4H-SiC (P63mc), indium-on-carbon substitution (InC), 4H, hex. C site, net charge -1, 1E+20 defects/cc, excl. free-carrier scattering, orientation avg. | r2SCAN + T-matrix and Boltzmann transport (remark: this method missed its lab check on dopants that give free carriers) | κ_lat at 300 K with the defects modeled as pure mass disorder 160 W/mK